Computed values

compound	space group	system	functional	remark	result
BaSrTl4O4	P2/m	-	r2SCAN+D3(BJ)	-	D_calc 8.536 g/cm3; mean NN distance 2.576 Å; unit-cell parameter a 6.408 Å; b-axis length 3.673 Å; c 9.388 Å; lattice angle β of the conventional cell 103.1 °
La1 Rb1 Se2	No. 166	(11-20)-oriented surface, 8.8 Å thin film	DFT-HSE06	-	mean NN distance 3.025 Å; slab thickness between the outermost nuclei 6.909 Å; minimum atomic pair distance r_min 2.847 Å
Te4 Tl4 Zr1	No. 12	neutral oxygen at an interstitial site, 27-atom simulation cell	DFT-r2SCAN	-	maximum host-atom displacement Δr_max 1.036 Å
Ag1 Cu3 Nb4 O12	No. 1	-	SevenNet-0 (machine-learned potential)	-	cell volume per atom 11.8 Å^3/atom
Ga12 Pd1 Y4	No. 229	neutral gallium-on-yttrium antisite defect, 34-atom simulation cell	DFT-r2SCAN	-	average nearest-neighbor outward relaxation at the defect site -0.081 Å; maximum host-atom displacement Δr_max 0.118 Å
As8 P3 Sb1 Ta6	No. 8	widely separated impurity pair	DFT-HSE06	-	D(E) averaged from about 0.4 eV below to about 0.4 eV above E_F 0.094 states/eV per atom
Al1 Ba1 Zn2	No. 160	(11-20)-oriented surface, 8.7 Å thin film	vdW-DF-cx	doubtful	D(E) averaged from about 0.2 eV below to about 0.2 eV above E_F 0.627 states/eV per atom
NbCo5	F-43m	-	DFT-r2SCAN	-	D(E) averaged from about 0.4 eV below to about 0.4 eV above E_F 1.153 states/eV per atom; near-E_F spin polarization -59.18 %; maximum local spin moment 1.768 μB
Au1 C1 Zr3	No. 63	neutral gold-on-zirconium antisite defect (14-fold site), 30-atom simulation cell, with respect to the elemental phases	DFT-r2SCAN	-	energy of formation 2.33 eV
ordered InSe0.75S0.25	No. 44	antimony at the selenium position (site 1 of 3), substituted fraction x = 1/12	r2SCAN+rVV10	-	substitutional energy 2.27 eV
Sn1 Ti3	No. 221	manganese at the titanium position, substituted fraction x = 1/24	r2SCAN+rVV10	-	maximum local spin moment 3.933 μB
LaIrZn	-	(11-20) film, about 11 Å thick, with Co for the outermost Ir	DFT-PBEsol	-	calculated bandgap 0.00 eV